Relaxed structures from a DFT study of interstitial Na at the Cd core of the Frank partial of interstitial type in CdTe (F-43m)

They can include metastable forms and reference structures, such as a clean host or a free molecule. Learned potentials proposed many of the starting structures, and made any amorphous part.

The defect in the dipole's cell (Cd312NaTe312, charge -1), relaxed in r2SCAN:
625
Lattice="24.1519 -24.6526 0.0031 23.9229 24.6526 -0.1369 0 0 18.5481" pbc="T T T"
Te 39.006 -1.973 -0.059
Te 33.588 3.601 -0.103
Cd 28.097 4.219 -0.063
Te 19.888 7.149 -0.056
Te 28.065 7.09 -0.076
Cd 22.616 8.021 -0.069
Cd 30.726 8.15 -0.081
Cd 38.538 9.337 -0.118
Te 22.691 10.875 -0.085
Te 30.766 11.027 -0.1
Cd 25.387 11.798 -0.096
Cd 17.431 12.207 -0.069
Cd 33.299 12.355 -0.108
Te 25.428 14.643 -0.114
Te 17.398 15.034 -0.089
Cd 28.085 15.643 -0.115
Te 28.086 18.48 -0.129
Cd 27.948 -18.435 -0.023
Te 27.948 -15.619 -0.021
Cd 30.639 -14.771 -0.018
Te 14.704 -12.481 0.022
Te 30.645 -11.958 -0.023
Te 22.648 -11.818 -0.02
Cd 33.416 -11.355 -0.028
Cd 17.273 -11.237 -0.001
Cd 25.317 -10.85 -0.027
Te 9.511 -9.458 0.017
Te 33.371 -8.514 -0.035
Te 17.367 -8.392 0.001
Cd 12.061 -8.155 0.036
Te 25.336 -8.015 -0.029
Cd 36.154 -7.958 -0.045
Cd 19.944 -7.151 -0.017
Cd 28.042 -7.121 -0.035
Cd 6.776 -5.101 0.024
Te 36.096 -5.108 -0.048
Cd 38.912 -4.769 -0.048
Te 19.967 -4.292 -0.015
Te 28.091 -4.282 -0.038
Cd 30.827 -3.397 -0.044
Cd 22.644 -3.297 -0.024
Te 6.733 -2.28 0.005
Te 30.887 -0.564 -0.038
Te 22.62 -0.44 -0.03
Cd 17.065 0.323 -0.023
Cd 25.349 0.464 -0.023
Te 17.04 3.335 0.025
Te 25.347 3.321 -0.05
Cd 19.771 4.265 -0.03
Te 11.88 8.557 0.03
Cd 14.72 8.779 -0.027
Te 14.657 11.643 -0.049
Te 12.233 -5.327 0.062
Cd 11.848 5.803 0.305
Cd 37.042 -0.043 0.849
Te 8.109 1.556 2.014
Cd 13.684 -1.029 2.105
Te 40.848 1.478 2.147
Cd 45.541 2.41 2.133
Te 40.272 -5.797 2.223
Cd 43.023 -5.146 2.196
Te 16.012 -4.672 2.246
Te 43.217 -2.349 2.16
Cd 40.618 -1.314 2.157
Cd 8.077 -1.241 2.234
Cd 29.523 0.397 2.238
Cd 5.406 2.393 2.183
Te 12.884 4.108 2.24
Cd 32.184 4.356 2.228
Te 37.486 4.719 2.162
Cd 40.088 5.827 2.176
Te 32.106 7.263 2.246
Cd 26.694 8.016 2.24
Cd 34.577 8.712 2.207
Te 26.741 10.872 2.225
Te 18.659 11.087 2.249
Te 34.697 11.564 2.208
Cd 21.389 11.877 2.234
Cd 29.401 11.914 2.222
Te 21.42 14.713 2.214
Te 29.46 14.769 2.205
Cd 24.112 15.607 2.206
Cd 16.098 16.043 2.236
Cd 32.049 15.969 2.209
Te 24.118 18.439 2.184
Cd 26.766 19.425 2.188
Cd 24.15 23.234 2.169
Te 24.257 -23.25 2.273
Te 21.406 -19.43 2.297
Cd 24.03 -18.424 2.297
Te 16.068 -16.012 2.326
Te 31.947 -15.756 2.289
Te 23.982 -15.597 2.3
Cd 18.66 -14.867 2.314
Cd 26.637 -14.641 2.293
Te 34.706 -12.36 2.316
Te 18.68 -12.038 2.314
Te 26.637 -11.815 2.295
Cd 29.34 -10.956 2.293
Cd 21.29 -10.907 2.301
Te 37.447 -9.062 2.273
Te 21.321 -8.063 2.299
Te 29.346 -8.129 2.287
Cd 15.951 -7.53 2.29
Cd 32.098 -7.408 2.278
Cd 23.992 -7.069 2.293
Te 8.233 -5.852 2.32
Te 32.104 -4.56 2.265
Te 24.033 -4.222 2.286
Cd 34.911 -3.993 2.335
Cd 18.567 -3.387 2.305
Cd 26.747 -3.304 2.277
Te 2.868 -2.394 2.326
Te 18.513 -0.501 2.301
Te 26.762 -0.453 2.285
Cd 21.217 0.483 2.282
Cd 38.089 2.028 2.346
Te 21.19 3.345 2.285
Te 29.494 3.291 2.257
Cd 23.939 4.229 2.267
Cd 15.672 4.596 2.266
Te 5.073 5.204 2.277
Cd 7.718 6.091 2.283
Te 23.982 7.086 2.251
Te 15.863 7.511 2.278
Cd 18.615 8.23 2.262
Cd 13.362 12.736 2.27
Cd 13.3 -11.738 2.351
Te 13.434 -8.897 2.374
Cd 10.809 -4.598 2.376
Te 34.773 -1.127 2.405
Cd 10.56 9.474 2.382
Te 10.89 -1.759 2.47
Cd 37.071 0 3.923
Te 39.108 -1.983 4.432
Cd 11.804 5.471 4.448
Cd 38.957 -4.763 4.52
Cd 44.447 -1.411 4.498
Te 4.044 1.445 4.488
Te 44.473 1.396 4.518
Cd 8.994 2.36 4.546
Te 33.618 3.326 4.536
Cd 35.961 5.059 4.534
Te 41.449 5.117 4.526
Te 35.982 7.937 4.52
Cd 38.508 9.276 4.501
Te 30.766 11.016 4.544
Cd 25.387 11.803 4.541
Cd 33.31 12.331 4.538
Te 25.435 14.649 4.525
Cd 20.131 15.71 4.537
Cd 28.092 15.657 4.519
Te 20.153 18.527 4.521
Te 28.115 18.496 4.499
Cd 22.833 19.414 4.512
Te 22.921 22.239 4.498
Cd 25.545 -22.237 4.551
Te 25.321 -19.413 4.609
Cd 20.128 -18.494 4.638
Cd 27.956 -18.445 4.599
Te 20.045 -15.684 4.638
Te 27.944 -15.626 4.605
Cd 30.63 -14.772 4.589
Cd 22.671 -14.637 4.623
Te 30.645 -11.957 4.609
Te 22.652 -11.807 4.623
Cd 33.408 -11.32 4.633
Cd 17.259 -11.228 4.622
Cd 25.322 -10.838 4.616
Te 33.374 -8.488 4.604
Te 17.348 -8.378 4.607
Te 25.349 -8.001 4.612
Cd 36.167 -7.972 4.607
Cd 19.938 -7.169 4.617
Cd 28.056 -7.098 4.606
Cd 6.804 -5.065 4.614
Te 19.978 -4.308 4.603
Te 28.111 -4.252 4.599
Cd 14.698 -3.933 4.639
Cd 30.867 -3.42 4.579
Cd 22.653 -3.299 4.599
Te 6.856 -2.236 4.581
Cd 4.17 -1.373 4.618
Te 30.899 -0.537 4.602
Te 22.633 -0.442 4.59
Cd 17.115 0.419 4.625
Cd 25.36 0.465 4.59
Cd 41.853 2.332 4.607
Te 25.344 3.321 4.587
Te 16.992 3.373 4.584
Cd 28.085 4.221 4.559
Cd 19.751 4.263 4.592
Te 8.997 5.164 4.606
Te 19.883 7.147 4.583
Te 28.065 7.089 4.56
Cd 22.611 8.019 4.568
Cd 30.731 8.142 4.567
Te 11.863 8.313 4.633
Cd 14.67 8.74 4.58
Te 22.692 10.874 4.553
Te 14.621 11.6 4.589
Cd 17.398 12.171 4.566
Te 17.388 15.002 4.552
Te 14.712 -12.528 4.65
Te 9.511 -9.476 4.668
Cd 12.034 -8.113 4.694
Te 36.138 -5.119 4.651
Te 14.599 -1.074 4.692
Cd 33.674 0.349 4.677
Te 12.144 -5.277 4.765
Te 11.738 1.764 4.944
Cd 11.569 -1.096 5.096
Cd 37.558 1.743 5.989
Te 40.257 -5.794 6.836
Cd 43.002 -5.133 6.836
Te 43.139 -2.329 6.802
Cd 40.534 -1.303 6.761
Te 7.701 1.402 6.813
Te 40.409 1.48 6.81
Cd 45.673 2.409 6.835
Cd 39.968 5.775 6.827
Te 34.703 11.514 6.848
Te 29.448 14.769 6.843
Cd 24.115 15.606 6.844
Cd 32.028 15.983 6.837
Te 24.138 18.439 6.83
Cd 26.789 19.429 6.818
Cd 24.184 23.247 6.802
Te 24.379 -23.234 6.924
Te 29.227 -19.401 6.93
Cd 24.048 -18.42 6.934
Te 31.93 -15.716 6.921
Te 23.995 -15.595 6.939
Cd 18.611 -14.885 6.944
Cd 26.654 -14.646 6.93
Te 34.711 -12.405 6.929
Te 18.655 -12.048 6.944
Te 26.641 -11.818 6.932
Cd 29.342 -10.96 6.927
Cd 21.27 -10.919 6.94
Te 37.451 -9.079 6.918
Te 21.31 -8.071 6.938
Te 29.35 -8.129 6.925
Cd 32.102 -7.406 6.923
Cd 23.983 -7.072 6.928
Te 16.097 -4.75 6.939
Te 32.092 -4.552 6.917
Te 24.022 -4.224 6.923
Cd 18.61 -3.377 6.92
Cd 26.737 -3.312 6.913
Te 2.903 -2.387 6.928
Te 18.553 -0.498 6.919
Te 26.747 -0.458 6.915
Cd 29.489 0.422 6.894
Cd 21.241 0.487 6.903
Cd 5.091 2.443 6.893
Te 21.178 3.349 6.911
Te 29.474 3.294 6.889
Cd 23.925 4.233 6.897
Cd 32.197 4.245 6.859
Te 37.442 4.486 6.862
Cd 7.735 6.147 6.913
Te 23.977 7.087 6.888
Te 32.124 7.17 6.859
Te 15.838 7.495 6.913
Cd 26.686 8.016 6.871
Cd 18.61 8.225 6.901
Cd 34.585 8.658 6.854
Cd 10.562 9.408 6.923
Te 26.734 10.872 6.861
Te 18.653 11.08 6.886
Cd 21.385 11.87 6.871
Cd 29.391 11.917 6.854
Cd 13.36 12.722 6.914
Te 21.423 14.708 6.857
Cd 16.099 16.045 6.866
Te 21.433 -19.438 6.958
Te 16.021 -16.054 6.964
Cd 13.303 -11.78 6.967
Te 13.447 -8.94 6.983
Cd 15.977 -7.603 6.954
Te 8.17 -5.84 6.965
Cd 34.878 -3.936 6.962
Cd 8.095 -1.41 6.969
Cd 15.935 4.548 6.974
Cd 10.7 -4.518 7.097
Te 34.661 -1.028 7.061
Te 13.006 4.727 7.104
Te 10.77 -1.747 7.614
Te 12.049 2.141 7.65
Cd 36.982 0.02 8.335
Te 14.548 -0.905 8.826
Cd 9.258 2.521 8.809
Te 38.981 -1.999 9.011
Cd 38.931 -4.791 9.137
Cd 44.429 -1.41 9.121
Te 44.362 1.401 9.106
Cd 41.709 2.286 9.148
Te 41.418 5.092 9.144
Cd 38.494 9.271 9.145
Cd 33.297 12.337 9.147
Cd 22.836 19.43 9.142
Te 22.911 22.258 9.117
Te 30.646 -11.954 9.249
Cd 25.313 -10.851 9.25
Te 33.368 -8.511 9.24
Te 25.338 -8.013 9.246
Cd 36.151 -7.977 9.233
Cd 28.045 -7.118 9.245
Te 36.11 -5.118 9.249
Te 28.088 -4.272 9.238
Cd 14.671 -3.75 9.163
Cd 30.838 -3.453 9.247
Cd 22.64 -3.304 9.242
Te 22.611 -0.446 9.233
Cd 17.065 0.321 9.245
Cd 25.333 0.464 9.223
Te 25.331 3.319 9.217
Te 33.533 3.281 9.222
Cd 28.071 4.224 9.208
Cd 19.768 4.263 9.242
Cd 35.849 4.983 9.15
Te 9.082 5.259 9.22
Te 19.882 7.147 9.22
Te 28.057 7.089 9.188
Te 35.988 7.863 9.169
Cd 22.608 8.021 9.206
Cd 30.731 8.116 9.157
Cd 14.723 8.768 9.247
Te 22.684 10.874 9.194
Te 30.767 10.997 9.159
Te 14.663 11.63 9.223
Cd 25.379 11.798 9.179
Cd 17.435 12.205 9.209
Te 25.422 14.643 9.169
Te 17.404 15.032 9.187
Cd 20.146 15.735 9.175
Cd 28.076 15.65 9.159
Te 28.083 18.486 9.154
Te 20.152 18.553 9.157
Cd 25.503 -22.219 9.298
Te 25.322 -19.398 9.26
Cd 20.099 -18.504 9.269
Cd 27.956 -18.431 9.254
Te 20.022 -15.693 9.261
Te 27.951 -15.615 9.255
Cd 30.641 -14.767 9.257
Cd 22.653 -14.653 9.253
Te 14.693 -12.535 9.296
Te 22.644 -11.822 9.255
Cd 33.418 -11.356 9.25
Cd 17.255 -11.262 9.273
Te 9.511 -9.475 9.282
Te 17.362 -8.413 9.274
Cd 12.058 -8.162 9.303
Cd 19.936 -7.163 9.256
Te 12.232 -5.334 9.331
Cd 6.773 -5.095 9.299
Te 19.963 -4.301 9.255
Te 6.733 -2.276 9.289
Cd 4.07 -1.388 9.288
Te 30.775 -0.568 9.271
Te 3.98 1.432 9.258
Te 17.038 3.332 9.297
Te 11.882 8.554 9.304
Cd 33.501 0.275 9.355
Cd 11.85 5.798 9.576
Cd 37.729 1.956 10.065
Cd 40.432 -1.3 11.311
Te 8.134 1.557 11.291
Te 43.065 -2.299 11.41
Cd 13.693 -1.029 11.376
Te 40.29 1.478 11.424
Cd 34.553 8.696 11.446
Te 37.459 -9.084 11.533
Te 40.236 -5.774 11.474
Cd 42.982 -5.11 11.465
Te 16.01 -4.678 11.516
Cd 34.934 -3.791 11.524
Cd 8.088 -1.24 11.511
Te 35.035 -0.909 11.526
Cd 21.211 0.48 11.549
Cd 29.399 0.45 11.544
Cd 5.439 2.4 11.462
Cd 45.508 2.399 11.459
Te 29.458 3.311 11.536
Te 12.886 4.108 11.514
Cd 23.931 4.228 11.541
Te 37.386 4.47 11.548
Cd 15.674 4.594 11.541
Cd 39.958 5.74 11.455
Te 23.976 7.084 11.523
Te 32.097 7.22 11.484
Cd 26.687 8.012 11.51
Cd 18.616 8.234 11.541
Te 26.738 10.869 11.493
Te 18.659 11.093 11.532
Te 34.693 11.546 11.464
Cd 21.388 11.883 11.516
Cd 29.394 11.915 11.468
Cd 13.368 12.718 11.54
Te 21.417 14.721 11.501
Te 29.46 14.769 11.467
Cd 24.109 15.614 11.488
Cd 32.046 15.973 11.465
Cd 16.103 16.064 11.5
Te 24.111 18.447 11.475
Cd 26.761 19.428 11.472
Cd 24.122 23.235 11.466
Te 24.225 -23.247 11.575
Te 21.418 -19.436 11.584
Cd 24.038 -18.415 11.577
Te 16.017 -16.085 11.594
Te 31.951 -15.753 11.563
Te 23.981 -15.591 11.574
Cd 18.609 -14.91 11.582
Cd 26.638 -14.632 11.566
Te 34.709 -12.359 11.593
Te 18.657 -12.073 11.588
Te 26.647 -11.806 11.568
Cd 13.294 -11.748 11.61
Cd 21.267 -10.931 11.573
Cd 29.35 -10.937 11.564
Te 13.432 -8.908 11.641
Te 21.306 -8.083 11.572
Te 29.374 -8.107 11.561
Cd 15.948 -7.537 11.558
Cd 32.133 -7.371 11.558
Cd 23.977 -7.086 11.565
Te 8.237 -5.85 11.588
Cd 10.814 -4.596 11.646
Te 32.146 -4.51 11.561
Te 24.012 -4.238 11.558
Cd 18.564 -3.392 11.575
Cd 26.723 -3.325 11.554
Te 2.842 -2.39 11.614
Te 18.508 -0.505 11.571
Te 26.689 -0.471 11.555
Te 21.184 3.342 11.558
Cd 32.181 4.307 11.566
Te 5.086 5.208 11.551
Cd 7.73 6.095 11.556
Te 15.865 7.509 11.555
Te 10.9 -1.758 11.744
Cd 10.565 9.475 11.655
Te 39.157 -2.029 13.728
Cd 37.439 2.336 13.735
Cd 11.811 5.475 13.724
Cd 25.575 -22.228 13.811
Cd 36.161 -7.988 13.842
Te 36.114 -5.136 13.798
Cd 38.917 -4.812 13.813
Cd 44.322 -1.408 13.762
Cd 33.438 -0.469 13.82
Te 4.065 1.446 13.755
Te 44.239 1.406 13.756
Cd 41.571 2.297 13.804
Cd 9.014 2.364 13.824
Te 33.559 3.352 13.843
Te 41.404 5.102 13.78
Te 28.057 7.089 13.827
Cd 22.617 8.017 13.847
Te 35.974 8.002 13.786
Cd 30.712 8.165 13.788
Cd 38.539 9.302 13.78
Te 22.698 10.872 13.828
Te 30.758 11.035 13.791
Cd 25.393 11.801 13.815
Cd 17.397 12.194 13.843
Cd 33.297 12.352 13.778
Te 25.441 14.647 13.798
Te 17.375 15.028 13.832
Cd 20.117 15.738 13.813
Cd 28.099 15.652 13.79
Te 28.122 18.493 13.771
Te 20.114 18.56 13.793
Cd 22.802 19.433 13.787
Te 22.817 22.265 13.765
Te 25.341 -19.407 13.878
Cd 20.098 -18.513 13.898
Cd 27.974 -18.437 13.872
Te 20.018 -15.702 13.902
Te 27.947 -15.619 13.877
Cd 30.633 -14.767 13.862
Cd 22.647 -14.655 13.893
Te 14.706 -12.513 13.921
Te 30.643 -11.953 13.881
Te 22.636 -11.825 13.895
Cd 33.405 -11.317 13.906
Cd 17.26 -11.225 13.895
Cd 25.307 -10.863 13.889
Te 9.508 -9.459 13.927
Te 33.368 -8.484 13.885
Te 17.343 -8.378 13.879
Te 25.325 -8.028 13.886
Cd 19.933 -7.173 13.89
Cd 28.033 -7.15 13.884
Cd 6.811 -5.068 13.886
Te 19.969 -4.313 13.876
Te 28.045 -4.308 13.881
Cd 14.702 -3.933 13.91
Cd 30.786 -3.52 13.888
Cd 22.642 -3.306 13.876
Te 6.86 -2.238 13.852
Cd 4.176 -1.373 13.889
Te 30.668 -0.629 13.885
Te 22.607 -0.45 13.866
Cd 36.947 -0.298 13.934
Cd 17.122 0.422 13.9
Cd 25.321 0.468 13.879
Te 25.329 3.321 13.863
Te 16.994 3.375 13.861
Cd 28.069 4.218 13.87
Cd 19.754 4.264 13.87
Te 9.004 5.168 13.882
Cd 35.658 5.21 13.85
Te 19.887 7.148 13.859
Te 11.869 8.316 13.907
Cd 14.676 8.743 13.857
Te 14.625 11.602 13.867
Cd 12.035 -8.108 13.957
Te 12.148 -5.274 14.035
Te 14.608 -1.074 13.963
Te 11.756 1.768 14.227
Cd 11.581 -1.092 14.369
Te 35.102 -1.083 15.987
Cd 45.638 2.394 15.984
Cd 24.164 23.245 16.038
Te 24.351 -23.235 16.143
Cd 42.963 -5.109 16.116
Cd 34.959 -3.916 16.117
Te 43.054 -2.298 16.108
Cd 40.428 -1.285 16.149
Te 7.713 1.4 16.084
Te 40.183 1.486 16.1
Cd 32.186 4.4 16.111
Te 37.393 4.469 16.053
Cd 39.927 5.772 16.085
Te 32.082 7.302 16.116
Cd 34.544 8.748 16.108
Te 26.743 10.871 16.135
Te 34.686 11.588 16.107
Cd 21.388 11.876 16.141
Cd 29.401 11.914 16.124
Te 21.422 14.715 16.119
Te 29.456 14.768 16.114
Cd 24.115 15.61 16.112
Cd 32.036 15.982 16.11
Te 24.133 18.445 16.086
Cd 26.788 19.426 16.085
Te 21.439 -19.446 16.196
Te 29.234 -19.398 16.205
Cd 24.052 -18.419 16.193
Te 16.022 -16.055 16.242
Te 31.932 -15.713 16.194
Te 23.993 -15.595 16.204
Cd 18.614 -14.889 16.22
Cd 26.653 -14.645 16.202
Te 34.712 -12.403 16.2
Te 18.652 -12.051 16.216
Cd 13.303 -11.753 16.239
Te 26.645 -11.818 16.205
Cd 29.348 -10.956 16.204
Cd 21.267 -10.922 16.215
Te 37.438 -9.065 16.178
Te 21.304 -8.075 16.211
Te 29.365 -8.126 16.201
Cd 15.979 -7.593 16.227
Cd 32.115 -7.37 16.209
Cd 23.975 -7.078 16.204
Te 8.177 -5.84 16.237
Te 40.216 -5.765 16.157
Te 16.097 -4.742 16.215
Te 32.14 -4.522 16.199
Te 24.006 -4.23 16.2
Cd 18.612 -3.373 16.196
Cd 26.72 -3.315 16.21
Te 2.885 -2.388 16.183
Cd 8.102 -1.413 16.239
Te 18.553 -0.495 16.199
Te 26.709 -0.463 16.191
Cd 21.242 0.489 16.192
Cd 5.108 2.447 16.161
Te 29.489 3.299 16.167
Te 21.18 3.35 16.189
Cd 23.928 4.231 16.186
Cd 7.742 6.15 16.19
Te 23.986 7.087 16.164
Te 15.842 7.501 16.191
Cd 26.699 8.016 16.151
Cd 18.613 8.232 16.175
Cd 10.564 9.412 16.195
Te 18.654 11.088 16.157
Cd 13.359 12.736 16.185
Cd 16.084 16.07 16.153
Te 13.445 -8.917 16.255
Cd 29.447 0.415 16.308
Cd 15.937 4.553 16.251
Cd 10.706 -4.517 16.369
Te 13.009 4.733 16.382
Te 10.777 -1.747 16.885
Te 12.055 2.148 16.934
Cd 37.405 1.77 17.342
Te 14.548 -0.901 18.105
Cd 9.256 2.521 18.09
Cd 41.792 2.325 18.208
Te 44.429 1.405 18.31
Cd 14.672 -3.746 18.442
Cd 44.455 -1.404 18.373
Na 33.789 0.504 18.361
Te 41.439 5.115 18.364
Cd 35.884 5.202 18.395
Te 35.999 8.034 18.412
Cd 20.144 15.73 18.439
Te 20.153 18.547 18.405
Cd 22.836 19.427 18.405
Te 22.932 22.253 18.371
Cd 25.487 -22.226 18.519
Te 25.313 -19.403 18.523
Cd 20.121 -18.497 18.507
Te 20.037 -15.686 18.53
Cd 22.667 -14.648 18.524
Cd 4.069 -1.39 18.537
Te 3.97 1.43 18.507
Te 9.081 5.26 18.499
